First-principles data

Within r²SCAN, an O atom (bonded to 2 In and 2 Ga; 3.24 Å from the defect) at an O vacancy (charge +2; the missing O was bonded to 3 In; nearest metals In at 2.2 Å, In at 2.3 Å, In at 2.4 Å, Zn at 2.8 Å and Ga at 3.4 Å) in amorphous phase of InGaZnO4 (3 K/ps quench) (remark: not checked against measurements; a learned potential made the glass; includes a lasting rearrangement of the glass; without the cell's charged background, about 0.2 eV higher per unit of positive charge; with the core hole its sign may differ) is found to have an initial-state O 1s core-level shift (CLS) from the mean O binding energy in the defect-free film of 0.32 eV and an O 1s BE shift (initial state only, same atom, defective minus pristine) of -0.17 eV.